Simulation summary

compound, space group, system, functional, remark, "lowest resonant phonon-scattering frequency, sharp or broad, from the scattering phase shifts [THz]"
β-Ga2O3, C2/m, "Li on Ga's site, tetrahedral Ga site, charge -2", PBEsol (partly with r2SCAN force constants) + T-matrix, not checked against measurements; the defect's scattering is probably a little low; a charged defect's resonance can depend on the cell's size; the change in the bonds probably reaches beyond the atoms calculated, 5.1
c-BN, -, "zirconium-for-boron substitution, uncharged, spin magnetic moment 1 μB", HSE06 (partly with r2SCAN force constants) + T-matrix, "not checked against measurements; leaves out scattering by the defect's spin or reorientation; from a small supercell, whose images affect the defect strongly; the force constants are rough", 3.5